Computed values

Within DFT-LDA, trigonal HfNbCN [P3m1] is found to have a density of states within about 0.4 eV of the Fermi energy of 0.342 states/eV per atom.

tetragonal Ir4CoAl5 [P4/mmm] was studied in r2SCAN meta-GGA, where its density of states within about 0.4 eV of the Fermi energy equals 0.194 states/eV per atom, its spin polarisation near the Fermi level equals 29.05 % and its largest local spin magnetic moment μ_spin equals 0.803 μ_B.

Within HSE06 hybrid DFT, N substituting for C (next to 3 Si and 1 W) in WSi5C6 [P2] (1 in 12) is found to have a density of states within about 0.4 eV of the Fermi energy of 0.283 states/eV per atom.

Silicon incorporated on the germanium sublattice (Si_Ge) in orthorhombic YPt2Ge [Pnma] (1 in every 8 substituted) was studied in vdW-DF-cx, where its density of states within about 0.4 eV of the Fermi energy equals 0.362 states/eV per atom.

Within DFT (PBEsol), Ag substituting for Mn (next to 4 Co and 4 Mn) in inverse Heusler Mn2CoGa [F-43m] (1 in 16) (remark: doubtful) is found to have a density of states within about 0.4 eV of the Fermi energy of 0.641 states/eV per atom, a spin polarisation near the Fermi level of 34.56 %, a total spin magnetic moment of the cell of 10.61 μ_B and a largest local spin magnetic moment μ_spin of 2.688 μ_B.

Sn substituting for Al in Ti3AlC [R-3m] (1 in 7) was studied in r2SCAN meta-GGA, where its density of states within about 0.4 eV of the Fermi energy equals 0.693 states/eV per atom.

Within HSE06 hybrid DFT, lithium incorporated on the copper sublattice (Li_Cu) in monoclinic Sr2Cu2Zn [C2/m] (1 in every 14 substituted) is found to have a density of states within about 0.4 eV of the Fermi energy of 0.473 states/eV per atom.

hexagonal La2NiCuGe2 [P-6m2] was studied in HSE06 hybrid DFT, where its density of states within about 0.4 eV of the Fermi energy equals 0.433 states/eV per atom.

Within r2SCAN meta-GGA, the neutral oxygen self-interstitial (O_i) in cubic Cu6SnO8 [Fm-3m] (30-atom supercell) is found to have a density of states within about 0.4 eV of the Fermi energy of 0.528 states/eV per atom.

orthorhombic Ca2Cu8SbAs3 [Amm2] was studied in DFT (PBEsol), where its density of states within about 0.4 eV of the Fermi energy equals 0.247 states/eV per atom and its ΔH_mix relative to CaCu4Sb2 (P42/mnm) and CaCu4As2 (P42/mnm) equals 8.407 meV atom⁻¹.

monoclinic Pd8SnSb2 [C2/m] was studied in BEEF-vdW, where its density of states within about 0.4 eV of the Fermi energy equals 0.391 states/eV per atom.

Within vdW-DF-C09, gold incorporated on the nickel sublattice (Au_Ni) in tetragonal La2Ni2Ga [P4/mbm] (1 in every 12 substituted) is found to have a density of states within about 0.4 eV of the Fermi energy of 0.731 states/eV per atom.

The neutral aluminum self-interstitial (Al_i) in tetragonal AgAl7 [P4/mmm] (32-atom supercell) was studied in r2SCAN-L, where its density of states within about 0.4 eV of the Fermi energy equals 0.358 states/eV per atom.

Within BEEF-vdW, a neutral Pt vacancy in FePtNi2 [P4/mmm] (32-atom cell) is found to have a density of states within about 0.4 eV of the Fermi energy of 0.904 states/eV per atom, a spin polarisation near the Fermi level of -59.57 %, a total spin magnetic moment of the cell of 37.63 μ_B and a largest local spin magnetic moment μ_spin of 3.051 μ_B.

A neutral indium-on-magnesium antisite (In_Mg) (next to 2 In and 10 Mg) in monoclinic Mg7In [C2/m] (32-atom supercell) was studied in r2SCAN meta-GGA, where its density of states within about 0.4 eV of the Fermi energy equals 0.382 states/eV per atom.

rhombohedral Cu4BiP10 [R3m] was studied in r2SCAN meta-GGA, where its density of states within about 0.4 eV of the Fermi energy equals 0.149 states/eV per atom.